r2SCAN-L run on A15 Nb3Te finished: atomic volume = 18.4 A^3/atom